Computed values

Ni3O8Sr2 (space group C2/m) by r2SCAN+rVV10 -> formation energy from the elements -1.68 eV per atom